First-principles data

According to DD-r²SCAN, Hf-site Si neighboring the O self-interstitial (Si$_{Hf}$–O$_{i}$) in m-HfO$_2$ (ground-state configuration in each charge state) (remark: the supercell may bias an open shell's anisotropy; not checked against measurements) has an algebraically smallest eigenvalue of P$_{ij}$, the elastic dipole tensor, in the +1 charge state with E$_F$ at the valence-band edge (positive if the crystal expands) of -9.8 eV, a median eigenvalue of P$_{ij}$ for q = +1 and E$_F$ = E$_v$ (positive = lattice expansion) of -4.2 eV and a maximum principal elastic dipole, charge +1, E$_F$ − E$_{VBM}$ = 0 (positive for expansion) of 12.6 eV.

According to LAK on r²SCAN geometries, an O atom (neighbours In at 2.07 Å (which has 5 O), In at 2.23 Å (5 O), In at 2.23 Å (5 O), In at 2.45 Å (6 O); 2.59 Å from the defect) at interstitial H (charge -1; as H on metal; nearest metals In at 1.8 Å, In at 1.9 Å, In at 2.8 Å, In at 2.9 Å and In at 3.5 Å) in amorphous In$_2$O$_3$ (remark: such values missed their lab check; a learned potential made the glass; usually not the lowest form at this charge) has an oxygen-17 quadrupolar coupling C_Q of 1.79 MHz and a quadrupole asymmetry parameter η of 0.81.

At the B2GP-PLYP-D3(BJ)//ωB97X-D3(BJ) level, the dissociative attachment process e + SbOCl$_3$ → Cl + SbOCl$_2$⁻ in the gas phase (remark: not checked against measurements) shows a 0 K thermochemical threshold energy of -1.47 eV.

According to rev-vdW-DF2//r²SCAN+rVV10, the reaction 1/2 F2(g) → F(surface) on initially bare Al(100), after adsorbing 6.3 F per nm² (1.27 nm² cell) (remark: r2SCAN+rVV10 missed its lab check; a rebuilt layer, which a real surface needn't reach) has an average reaction energy from zero to this coverage of -4.52 eV and an average reaction energy from 3.1 per nm² to this coverage of -4.60 eV.

According to CCSD(T)//ωB97X-D3(BJ), the dissociative attachment process e + NiF(OH) → F + Ni(OH)⁻ in the gas phase (remark: not checked against measurements; a ground state's spin is unsure) has a 0 K thermochemical threshold energy of 4.17 eV.

According to r²SCAN, Si substituting Ni at the Σ3 (111)[1-10] symmetric tilt GB in Fm3̄m fluorite NiSi$_2$ (one antisite atom per 0.88 nm²) (remark: not checked against measurements) has an antisite-induced change in the ideal work of separation, per antisite atom, in the Rice-Wang model (negative if cohesion is weakened), antisite atom at the lowest-energy site on either fracture surface of -0.02 eV, a change in the work of separation per unit area for an antisite atom at its lowest-energy site on either of the two fracture surfaces of 0.00 J m-2 and an E$_{seg}$^FS, antisite from bulk NiSi$_2$ to its most stable site on either fracture surface (negative = binding) of -1.01 eV.

At the ωB97M-V without VV10//ωB97X-D3(BJ) level, gaseous Me2O (name: dimethyl ether) shows a molecular dipole moment of 1.29 D and an average static electronic dipole polarizability of 5.02 Å^3.

According to ωB97X-D3(BJ), the gas-phase reaction MoO2Br2 + Si(OSiH3)3 → MoO2Br + SiBr(OSiH3)3 (second reactant: a molecular model of an E′ centre, which is a threefold Si with an unpaired electron; surface modeled: silica) (remark: the pair has a much lower bound form, so the molecule may stay on the site instead) has a ΔS$_{rxn}$ at 298 K and 1 bar of -1.5 J/(mol K) and a ZPE correction to ΔH$_{rxn}$ of 1.9 kJ/mol.